{"compound": "rhombohedral CaCN2 (calcium cyanamide)", "space_group": "R-3m", "system": "under biaxial strain of -0.8% in the (0001) plane", "method": "PBE", "direction-averaged hole mass mh (harmonic mean) [m_e]": 0.861, "energy relative to the unstrained structure [meV per atom]": 0.639, "average in-plane stress (tensile positive) [GPa]": -0.873}
{"compound": "cubic aluminium phosphide", "system": "pressurized to 2 GPa", "method": "PBEsol", "direction-averaged hole mass mh (harmonic mean) [m_e]": 0.347, "GH [GPa]": 45.85, "E_Hill [GPa]": 118.5, "second-order elastic constant C11 [GPa]": 135.7, "second-order elastic constant C12 [GPa]": 74.70}
{"compound": "trigonal BeCdSSe", "space_group": "P3m1", "system": "under biaxial strain of -0.75% in the (0001) plane", "method": "revPBE", "direction-averaged hole mass mh (harmonic mean) [m_e]": 0.393}
{"compound": "tetragonal Al3PAs2", "space_group": "I-4m2", "method": "PBEsol", "direction-averaged hole mass mh (harmonic mean) [m_e]": 0.268, "GH [GPa]": 41.46, "E_Hill [GPa]": 105.4, "second-order elastic constant C11 [GPa]": 140.9, "second-order elastic constant C12 [GPa]": 32.31}